DFT results

Compound; System; Theory; Remark; Result
sapphire (aluminum(III) oxide); pair made of carbon at the aluminum position and an oxygen vacancy defect (CAl–VO), charge +3, atom: Al with 5 O at 1.75 to 1.97 Å, 2.1 Å from the defect; HSE06 ΔSCF on r2SCAN geometries; such values missed their lab check, which had only other elements; Al 2p core-level shift relative to the perfect crystal 1.65 eV
wurtzite aluminium nitride; pair made of boron at the aluminum position and a nitrogen vacancy defect (BAl–VN), charge +3, atom: Al with 4 N at 1.82 to 2.21 Å and 2 Al at 2.64 Å, 2.6 Å from the defect; r2SCAN ΔSCF; such values missed their lab check, which had only other elements; "Al 2p core-level shift relative to the perfect crystal 1.67 eV; initial-state term of ΔE_B(Al 2p) (defective minus perfect crystal) 1.65 eV; core-hole screening component of the aluminum 2p XPS chemical shift vs. the defect-free crystal 0.02 eV"